Computed values

[PBEsol] Ge1 Pb1 S1 Se1 [No. 31], (100) surface, slab thickness = 8.0 Å: electron affinity = 3.8 eV
[HSE06] Hg2 O4 Si1 [No. 70], 2D slab, 2 monolayers: electron affinity = 3.6 eV
[PBE] Ga5P4Sb [Imm2], (100) surface, 4.0 Å film: electron affinity = 3.7 eV
[r²SCAN] Br1 K1 O3, slab model of the (11-20) surface, t ≈ 12 Å, outermost O atoms replaced with Se: electron affinity = 3.4 eV
[HSE06] Se2 Zr1, 2D slab: electron affinity = 5.0 eV
[LDA] rucklidgeite (PbBi2Te4) [R-3m], sheet, 1 layer: electron affinity = 4.6 eV
[optB88-vdW] Pb2TeS [R-3m], (11-20) surface, 8.7 Å film: electron affinity = 3.6 eV
[WC] Ge2 S1 Se1 [No. 11], 2D slab, 3 monolayers: electron affinity = 3.9 eV
[optB88-vdW] CdI2-type HfS2, 2D slab, 4 monolayers: electron affinity = 5.4 eV
[WC] Ga4TeSeS2, sheet: electron affinity = 3.7 eV
[MS2] Sb2 Se2 Te1, 2D slab: electron affinity = 4.8 eV
[LDA] O4 Rh1 Ta1 [No. 109], (110) surface, slab thickness = 4.7 Å: electron affinity = 6.7 eV
[PBEsol] Sn2Ge2SeS3, sheet (remark: doubtful): electron affinity = 4.1 eV
[PBEsol+D3(BJ)] Cd1 Hg1 Te2 [No. 26], (110) surface, slab thickness = 11.9 Å: electron affinity = 4.2 eV
[HSE06] Al5 As3 P2 [No. 160], (11-20) surface, slab thickness = 4.0 Å: electron affinity = 3.5 eV
[revPBE+D3(BJ)] α-MgCl2 [R-3m], sheet, 4 layers: electron affinity = 2.1 eV
[PBEsol] monoclinic ZrO2 [No. 14], (001) surface, slab thickness = 10.4 Å: electron affinity = 3.5 eV [lab value: ZrO2 (phase not stated): electron affinity = 2.07 eV]
[HSE06] rutile TiO2 [No. 136], (001) surface, slab thickness = 8.9 Å: electron affinity = 3.4 eV [lab value: TiO2 (rutile, P42/mnm): electron affinity = 3.9 eV (approximate)]
[SCAN] β-Si3N4 [P63/m], (0001) surface, 7.3 Å film: electron affinity = 3.7 eV [lab value: Si3N4 (amorphous): electron affinity = 2 eV]
[LDA] Ga1 In1 Se1 Te1, 2D slab (remark: doubtful): electron affinity = 4.5 eV
[HSE03] Tl3Br2I [P-6m2], (11-20) surface, 9.1 Å film: electron affinity = 2.6 eV
[LDA] Mo1 Se2, 2D slab: electron affinity = 4.2 eV
[HSE06] Ru1 Te2, slab model of the (010) surface, t ≈ 13 Å, outermost Te atoms replaced with S: electron affinity = 4.6 eV
[HSE06@PBE] Mg2CdZnO4 [P3m1], (11-20) surface, 5.1 Å film: electron affinity = 3.8 eV
[PBEsol] Ge1 Hf1 O4 [No. 65], (010) surface, slab thickness = 13.4 Å: electron affinity = 6.3 eV
[revPBE] B1 N1, slab model of the (110) surface, thickness: approx. 8 Å: electron affinity = 4.0 eV
[LDA] As3 Ga2 In3 P2 [No. 160], (11-20) surface, slab thickness = 8.2 Å: electron affinity = 4.0 eV
[HSE06@PBE] S2 Sn1 [No. 122], (110) surface, slab thickness = 8.1 Å: electron affinity = 4.6 eV [lab value: S2 Sn1 (P-3m1): electron affinity = 4.16 eV (single crystal, 300 K, slight surface contamination, possible band bending, XPS and IPES)]
[PBE] SnGe [F-43m], (110) surface, 8.8 Å film, hydrogen-capped: electron affinity = 4.0 eV
[HSE06@PBE] Ge2 Sn1 Te3 [No. 8], (010) surface, slab thickness = 4.3 Å: electron affinity = 3.9 eV
[PBEsol+D3(BJ)] Cd2 P1 S6 Sb1 [No. 8], 2D slab, 2 monolayers (remark: doubtful): electron affinity = 4.8 eV
[r²SCAN] LaBiOSe2 [P4/nmm], (101) surface, 7.9 Å film: electron affinity = 4.1 eV